{"compound": "Mg2IrH4", "space_group": "C2/m", "method": "DFT-r2SCAN", "cell volume per atom [Å^3/atom]": 10}
{"compound": "K3BH4", "space_group": "P3m1", "method": "r2SCAN+rVV10", "net magnetization [μB/atom]": 0.0}
{"compound": "K4Li3Be3(BF4)F12", "space_group": "P3, No. 143", "method": "r2SCAN+rVV10", "minimum optical phonon frequency at q = 0 [cm^-1]": 24, "ω_max(Γ) with LO–TO splitting [cm^-1]": 1161}
{"compound": "K2NbO3(OH)", "space_group": "Cm", "method": "DFT-r2SCAN", "enthalpy of formation [eV atom⁻¹]": -2.3}
{"compound": "Cd2SbI", "space_group": "Pna21, No. 33", "method": "r2SCAN+rVV10", "enthalpy of formation [eV atom⁻¹]": -0.3}
{"compound": "As8O13", "space_group": "Pmn21, No. 31", "method": "r2SCAN+D4", "ρ_calc [g/cc]": 4.01, "energy above the convex hull of competing phases [meV/atom]": 22}
{"compound": "TlCl", "space_group": "Pm-3m, No. 221", "system": "ion: Cl, by: vacancy, directions: 1", "method": "r2SCAN+rVV10 (on a learned potential's structures, which DFT didn't relax again where its forces were small, with any size correction from that potential's own relaxations)", "migration barrier for vacancy-mediated Cl diffusion [eV]": 0.27}
{"compound": "Cu2SiSe3", "space_group": "Imm2, No. 44", "method": "DFT-r2SCAN", "enthalpy of formation [eV atom⁻¹]": -0.3}